r2SCAN predicts that K2NaLiSe2 (P-4m2) (on the lattice of K2NaLiS2) has a theoretical band gap of 3.45 eV.
As measured, BaO (Fm-3m) has a band gap of 4.0 eV (rocksalt). GW (G₀W₀@LDA) predicts that rock-salt barium monoxide (Fm-3m) has a theoretical band gap of 3.38 eV.
HSE06 predicts that CdAlPSe (R3m) (on the lattice of ZnAlPSe) has a theoretical band gap of 2.61 eV.
rev-vdW-DF2 predicts that C4O6 (P21/c) (at 8 GPa) has a theoretical band gap of 3.59 eV.